Crystal & Space group & Case & Method & Remark & Result \\
\hline
Sr$_{2}$Au$_{2}$Sb & P4/mbm & - & SOGGA & - & electronic density of states near the Fermi level (within about 0.4 eV) 0.421 states/eV per atom \\
Ti$_{4}$O$_{5}$ & I4/m & Ta replacing Ti (Ta$_{\mathrm{Ti}}$), 6.25% Ta & r2SCAN meta-GGA & - & c 4.105 Å; average of the 6 shortest interatomic distances from the doping site 2.122 Å; per-atom volume change ΔV/V$_{0}$ 1.094 % \\
InSn2 & I4/mmm & (001) surface, 14.7 Å film & DFT (PBEsol) & - & surface formation energy 0.5 J/m² \\
InGaAl3P5 & Cm & neutral H interstitial, 30-atom cell, from the pure elements & r2SCAN meta-GGA & - & formation energy 2.0 eV \\
SmRu$_{2}$Ge$_{2}$ & I4/mmm & (100) slab, 4.2 Å film & PBEsol+DMFT & 4f levels left out & calculated bandgap energy 0.0 eV \\
Sr$_{4}$Zn & I4/m & (101) slab, 7.5 Å film & r2SCAN meta-GGA & - & electronic density of states near the Fermi level (within about 0.2 eV) 1.080 states/eV per atom \\
In$_{3}$Ga$_{2}$Al$_{3}$N$_{8}$ & Cmm2 & Zn replacing Ga (Zn$_{\mathrm{Ga}}$) (site 2 of 2), 1 in 4 & DFT (PBEsol) & doubtful & M$_{tot}$ per cell 0.330 μB; max. atomic spin moment m$_{s}$ 0.084 μB \\
LaPtIn$_{3}$ & I4mm & Hg replacing In (Hg$_{\mathrm{In}}$) (9-fold site), 1 in 15 & r2SCAN meta-GGA & - & unit-cell parameter a 4.512 Å; c 12.15 Å; average distance from the dopant site to its nearest neighbor 2.691 Å; per-atom volume change ΔV/V$_{0}$ -0.298 % \\
MgTaNi2 & P4/mmm & Nb substituting for Ta, 1 in 8 & HSE06 hybrid DFT & doubtful: it includes the strain energy of another functional's geometry & substitutional energy 0.3 eV \\
FeIr$_{2}$Ni$_{8}$ & C2/m & (001) slab, 10.9 Å film & DFT (PBEsol) & - & E$_{vac}$ − E$_{F}$ 4.8 eV \\
HgHI & P1 & 2D form, 1 layer & rMGGAC & - & electron affinity (EA) 3.8 eV \\
CoCu3Au4In4 & P2/m & - & PET-OMat-S (machine-learned potential) & - & atomic volume 19 Å^3/atom \\
CuV$_{2}$O$_{6}$ & P-1 & (110) slab, 12.8 Å film & EV93 & - & max. atomic spin moment m$_{s}$ 0.600 μB \\
rhombohedral Bi & R-3m & Sb substituting for Bi, 1 in 32 & DFT-LDA & doubtful & electronic density of states near the Fermi level (within about 0.4 eV) 0.190 states/eV per atom \\
chalcopyrite ZnGeAs2 & I-42d & W substituting for Ge, 1 in 10 & DFT (PBEsol) & - & M$_{tot}$ per cell 1.968 μB; max. atomic spin moment m$_{s}$ 0.932 μB \\
Sc$_{5}$Ti$_{3}$As$_{8}$ & Cm & - & BEEF-vdW & doubtful: it includes the strain energy of another functional's geometry & mixing energy relative to ScAs and TiAs in the P63/mmc structure 36.19 meV per atom \\